Computed values

[r2SCAN] Ag₄Nb (space group I4/m), on the lattice of NbPd4: average nearest-neighbour interatomic distance = 2.753 Å, ⟨d⟩ from the Ag site to its 12 NNs = 2.784 Å
[HSE06] Ga₂Mn₂YC (space group P4/mmm), -1% uniaxial strain along [100] (remark: without LO-TO splitting): highest phonon wavenumber at q = 0 (without LO–TO splitting) = 552 cm⁻¹